{"compound": "BiSbTe3", "space_group": "P21/m", "system": "2D sheet, number of layers: 2", "method": "PBE+D3(BJ)", "nearest-neighbor distance averaged over all atoms [Å]": 3.029, "thickness d from the bottommost to the topmost atom [Å]": 17.55, "average interlayer distance d [Å]": 10.07}